First-principles data

formula  space group  case  functional  result
S2 Se4 Zr3  #164  +2% biaxial strain in the (0001) plane  r2SCAN+D3(BJ)  energy relative to the unstrained cell 8.743 meV/atom; mean in-plane stress, positive in tension 2.758 GPa
Ge1 Hf2  #140  +4.5% uniaxial strain along [100], other dimensions held  rev-vdW-DF2  energy relative to the unstrained cell 28.14 meV/atom; uniaxial stress, positive in tension 10.08 GPa
Al1 In1 N4 Sc2  #99  +2.25% biaxial strain in the (001) plane  PET-OMat-S (machine-learned potential)  energy relative to the unstrained cell 10.40 meV/atom; mean in-plane stress, positive in tension 6.245 GPa
wurtzite CdSe  #186  +2% uniaxial strain along [1-100]  GGA-PBEsol  energy relative to the unstrained cell 1.446 meV/atom; uniaxial stress, positive in tension 0.880 GPa